PET-OMat-S (machine-learned potential) run on Ni7CoSi3Ge in Pm, +2.4% [001] uniaxial strain finished: volume = 11.2 Å³/atom